Q: What does transition-state theory on HSE06-D3(BJ)//r²SCAN+rVV10 give for the reaction O-H* + ZnEt2 → O-ZnEt* + C2H6 (ZnEt2 = diethylzinc) at a full inhibitor layer of aniline (bound by aniline + OH* → C6H6N* + H2O; 4.2 per nm²) on amorphous HfO2 with 6.7 OH per nm² (1.19 nm² cell, gas at 10 Pa) (remark: not checked against measurements; one patch of a glass that a learned potential made; with estimated vibrations)?
A: The log10 of the site-normalised net rate (s⁻¹) at 150 °C, parallel reactions not considered is -11.6, the log10 of the site-normalised net rate (s⁻¹) at 250 °C, parallel reactions not considered is -9.7 and the log10 of the site-normalised net rate (s⁻¹) at 350 °C, parallel reactions not considered is -8.4.

Q: What does transition-state theory on ωB97M-V//r²SCAN+rVV10 give for the reaction O-H* + RuCpEt(CO)2 → O-RuEt(CO)2* + CpH (RuCpEt(CO)2 = dicarbonyl(cyclopentadienyl)(ethyl)ruthenium) at a full inhibitor layer of acetic acid (bound by AcOH + OH* → C2H3O2* + H2O; 3.4 per nm²), less one molecule per cell, on a-SiO2 with a surface OH coverage of 4.1 per nm² (surface cell area 1.45 nm², p = 10 Pa) (remark: not checked against measurements; one patch of a glass that a learned potential made; the slab has a lower form; with estimated vibrations)?
A: The log10 of the site-normalised net rate (s⁻¹) at 150 °C, parallel reactions not considered is -14.6, the log10 of the site-normalised net rate (s⁻¹) at 250 °C, parallel reactions not considered is -12.2 and the log10 of the site-normalised net rate (s⁻¹) at 350 °C, parallel reactions not considered is -10.5.